At the r2SCAN on r2SCAN+rVV10 geometries level, a Si atom (bonded to 3 Cl and Si, and to N of the surface) of intact adsorbed Si2Cl6 on Si(100)-(2×1), with one NH2 and one H on each dimer, and every NH2 on the same side of the row (coverage 0.85 per nm²) shows a Bader charge on Si in the ground state of 2.40 e, a net Bader charge of the core-ionized silicon atom, core-hole charge included of 1.36 e and a Bader electron gain ΔN of the adsorbate in response to core ionization (overestimates the transferred charge) of 0.35.
According to HSE06 hybrid DFT, Cr at the Si position in Si2CN4 in No. 41 (Δμi = 0 for all elements, relative to the elemental phases) (remark: a hybrid suits this metal reservoir poorly; not checked against measurements) has a defect formation enthalpy with the Fermi energy at midgap of 2.72 eV, a favored charge state for the Fermi level at the gap center of -1 e, a ΔEf(q = +1) with the Fermi energy at the VBM of 2.38 eV, a ΔEf(q = 0) with the Fermi energy at the VBM of 3.01 eV, a ΔEf(q = -1) with the Fermi energy at the VBM of 5.61 eV and a ΔEf(q = -2) with the Fermi energy at the VBM of 9.86 eV.